Simulation summary

Ca3InAs3 (space group Pnma) by r2SCAN+rVV10 → energy of formation -1.20 eV per atom
LiMg2PS (space group P3m1) by r2SCAN meta-GGA → volume 19.8 Å³ per atom